Computed values

* monoclinic HfO2 [P21/c], Si on Hf's site, charge -2, no free-carrier scattering, 1e20 defects/cm³, averaged over directions: r2SCAN + T-matrix and Boltzmann transport (remark: this method missed its lab check on dopants that give free carriers; the defect's scattering is probably a little low; the host's anharmonic force constants fit less well than usual) κ_lat at room temperature with boundary scattering (L = 20 nm) 4.64 W/mK, κ_lat at room temperature with boundary scattering (L = 100 nm) 6.89 W/mK, κ_lat at room temperature with boundary scattering (L = 1000 nm) 9.42 W/mK
* Re on Mo's site beside an adatom of H in free-standing monolayer 2H-MoS2: r2SCAN+rVV10 (remark: not checked against measurements) pair binding energy (positive means attraction) for neutral defects 0.78 eV
* gas-phase ligand exchange Pt(MeCp)(CH3)3 + AlH3 → PtH(MeCp)(CH3)2 + AlH2(CH3): r2SCAN-D4//ωB97X-D3(BJ) (remark: not checked against measurements) enthalpy of reaction at 298 K -59.6 kJ mol⁻¹
* SiCl4 adsorbed on Ge(100)-(2×1), with one SH and one H on each dimer, and every SH on the same side of the row, coverage 0.78 per nm², intact: r2SCAN+rVV10 surface distortion energy 0.01 eV, adsorbate preparation energy 0.00 eV, interaction energy (E_int) of the distorted fragments, adsorbate and surface -0.32 eV, nonlocal correlation contribution to the adsorption energy (dispersion) -0.24 eV, change in zero-point vibrational energy on adsorption 0.01 eV, highest harmonic vibrational frequency of the adsorbate 610 cm^-1
* gaseous SnO2, name: tin dioxide: B2GP-PLYP-D3(BJ)//ωB97X-D3(BJ) (remark: not checked against measurements) vertical ionisation energy (VIE) 11.25 eV, adiabatic ionization energy (AIE) 11.07 eV, vertical EA 1.29 eV, adiabatic electron affinity 2.24 eV, vertical detachment energy of the anion 3.69 eV
* GaN:S (P63mc, [S] = 1.2×10²¹ cm⁻³, 2.78% of N sites), regularly spaced neutral dopants, constrained to the pristine r2SCAN cell, no SO coupling: LAK on r2SCAN geometries (remark: not checked against measurements) Fermi level position above the conduction band edge of the undoped host in the rigid-band approximation (RBA) at the same electron count 1.299 eV, density of states at the Fermi energy for a rigid-band model of the pristine host with equal electron density 2e+21 per eV per cm³
* alpha-quartz SiO₂, silicon monovacancy (V(Si)), charge -1, spin 1/2, about C1 symmetry, nucleus: Si with 4 O at 1.61 to 1.64 Å, 1.64 Å from the atom with the most spin: HSE06 hybrid DFT (remark: this charge is never the stable one) spin density integrated over the atom's Voronoi cell 0.000 electrons, s-orbital spin population in the atom's PAW sphere -0.004 electrons, N_p↑ − N_p↓ in the atom's PAW sphere -0.007 electrons, d-orbital spin population in the atom's PAW sphere 0.005 electrons
* the aqueous equilibrium [Ga(H2O)6]³⁺ + H2PO2⁻ ⇌ [Ga(H2PO2)(H2O)5]²⁺ + H2O, ligand, in any protonation state: hypophosphite: LC-ωPBE-D3(BJ)/SMD//B3LYP-D4 with no outer waters (remark: the same calculation in ωB97M-V/SMD missed its lab check; the method's mean absolute error on like measurements is 8.8 log units) log10 K_assoc at T = 25 °C 13.1
* the gas-phase dissociation BMe2(PH3) → BMe2 + PH3: B2GP-PLYP-D3(BJ)//ωB97X-D3(BJ) (remark: not checked against measurements) bond dissociation energy at 0 K 0.90 eV
* amorphous-phase Ga₂O₃, Ga atom (bonded to 4 O at 1.76 to 1.91 Å), defect-free, melt-quenched sample 3: r2SCAN with semicore states (remark: such values missed their lab check; a learned potential made the glass) ⁷¹Ga C_Q 21.9 MHz
* Ir(111), with a quarter layer of O in fcc hollows (2×2), As atom (bonded to 3 H, and to Ir of the surface) of intact adsorbed AsH3, coverage 0.98 per nm²: r2SCAN ΔSCF on r2SCAN+rVV10 geometries (remark: its lab check passed, but had no case like this; its calibration, in a metal, may not carry over) As 3d5/2 core-level binding energy (CLBE, Fermi-level reference, aligned to one measured peak) 42.49 eV
* amorphous In-Ga-Zn oxide (In:Ga:Zn = 1:3:2), O atom (bonded to 2 Ga and 1 Zn; 2.74 Å from the defect) at interstitial H (charge -1; as H on metal; nearest metals In at 1.8 Å, Zn at 2.0 Å, In at 2.8 Å, Ga at 2.9 Å and Zn at 3.2 Å): HSE06 on r2SCAN geometries (remark: such values missed their lab check; a learned potential made the glass; usually not the lowest form at this charge) nuclear quadrupole coupling constant C_Q of ¹⁷O -5.22 MHz